First-principles data

Calculations on the (100) facet of RaPo₃ (space group P4/mbm) (slab thickness = 8.2 Å) with GGA-PBEsol yield an E_surf of 0.26 J/m2.
With TM, we obtain for a neutral indium vacancy in Rh₂NiInC (space group P4/mmm) (30-site supercell) an electronic density of states near the Fermi level (within about 0.4 eV) of 0.485 states/eV per atom.
With r²SCAN, we obtain for Zn₄Sn₄PNAs₆ (space group P1) (remark: doubtful: it includes the strain energy of another functional's geometry) a ΔH_f of -0.18 eV atom⁻¹.
With r²SCAN, we obtain for the (010) facet of MnAlSi (space group Pnma) (slab thickness = 7.6 Å) (remark: doubtful) a workfunction of 4.30 eV.
With SevenNet-l3i5 (machine-learned potential), we obtain for a neutral hafnium vacancy in Hf₂TiNi₄Ge₄ (space group Immm) (33-atom host supercell, chemical potentials taken from the elemental phases) an energy of formation of 2.84 eV.
With r²SCAN, we obtain for the (100) facet of CdC₄N₂H₄Cl₂ (space group C2/m) (slab thickness = 11.5 Å) a distance between the top and bottom atomic planes of the slab of 9.974 angstrom and a minimum atomic pair distance r_min of 1.082 angstrom.
With BLYP, we obtain for a neutral Cd vacancy (site 3 of 3) in CuCd6InO8 (space group P-42m) (32-atom cell, from the pure elements) (remark: doubtful: it includes the strain energy of another functional's geometry) an energy of formation of 2.51 eV.
Calculations on ordered Zn₀.₃₇₅Cd₀.₆₂₅Te (space group P1) with SOGGA (remark: doubtful: it includes the strain energy of another functional's geometry) yield an enthalpy of mixing ΔH_mix from the I4/m end members ZnTe and CdTe of 9.266 meV atom⁻¹.
With GGA-PBEsol, we obtain for the (010) facet of MgZn₆Ga₂ (space group Immm) (slab thickness = 7.4 Å) an electronic density of states near the Fermi level (within about 0.2 eV) of 0.381 states/eV per atom.
Calculations on the (001) facet of ScBiO₃ (space group Pnma) (slab thickness = 11.1 Å) with GGA-PBEsol yield an E_surf of 0.96 J/m2.
Calculations on ordered AgTe₀.₅S₀.₅ (space group Pc) with GGA-PBEsol yield a calculated ε(lowest unoccupied) − ε(highest occupied) of 0.121 eV.
Calculations on a neutral Se vacancy (4-fold site) in BaBiSe3 (space group P-1) (30-atom cell, from the pure elements) with r²SCAN yield an energy of formation of 0.51 eV.
With r²SCAN, we obtain for a gallium atom occupying an aluminum lattice site in BaZn₃Al₄ (space group P4/mmm) (1 in every 16 substituted) an electronic density of states near the Fermi level (within about 0.4 eV) of 0.317 states/eV per atom.
Calculations on LaNiCu₂ (space group P1̄) with GGA-PBEsol yield a θ_D from the mean sound velocity of 250.2 K.
With PBEsol+DMFT, we obtain for a platinum atom occupying a cobalt lattice site in Ti₃IrCo₂ (space group P4/mmm) (1 in every 8 substituted) a largest persistent d-electron local moment in the paramagnet of 0.497 μB and an instantaneous d-shell moment (maximum over sites) of 1.626 μB.
Calculations on a rubidium atom occupying a barium lattice site in Ba₂ZrFeO₆ (space group Fm3̄m) (1 in every 6 substituted) with r²SCAN (remark: doubtful: it includes the strain energy of another functional's geometry) yield a ΔE_sub of 4.09 eV.
Calculations on the (001) facet of V₄AgS₈ (space group I4̄m2) (slab thickness = 9.6 Å) with r²SCAN yield a net magnetic moment μ of 0.41 μ_B/atom.
With GGA-PBEsol, we obtain for Co₄Pt₄Ni (space group I4/mmm) a cell parameter a of 7.925 angstrom, a c of 3.636 angstrom, a D_calc of 15.63 g/cm3, a mean nearest-neighbour (NN) spacing of 2.521 angstrom and a minimum atomic pair distance r_min of 2.415 angstrom.
With SG4, we obtain for a neutral C interstitial in HfZrCSb (space group P-3m1) (32-atom cell) an electronic density of states near the Fermi level (within about 0.4 eV) of 0.439 states/eV per atom.
Calculations on the (112̄0) facet of BaRh₂In (space group R3̄m) (slab thickness = 9.2 Å) with vdW-DF-C09 yield an electronic density of states near the Fermi level (within about 0.2 eV) of 0.712 states/eV per atom.
With GGA-PBEsol, we obtain for the neutral selenium self-interstitial in NaTi₅Se₈ (space group C2/m) (28-atom host supercell, chemical potentials taken from the elemental phases) an energy of formation of 1.25 eV.
With LAK, we obtain for a neutral tellurium-on-tungsten antisite defect (next to 5 S and 1 Te) in ordered WS₁.₅Te₀.₅ (space group P2/m) (24-site supercell) (remark: doubtful: the moment doesn't fit the electron count, so bands are partly filled on this k-mesh) a net spin magnetisation per cell of 0.595 μB and a largest atomic spin magnetic moment of 0.211 μB.
With LDA, we obtain for BaS3 (space group Aea2) (remark: doubtful: it includes the strain energy of another functional's geometry) a ΔH_f of -1.18 eV atom⁻¹.
With r²SCAN, we obtain for the (001) facet of MgCo₄Sn₆ (space group I4̄2m) (slab thickness = 9.3 Å) an electronic density of states near the Fermi level (within about 0.2 eV) of 0.456 states/eV per atom.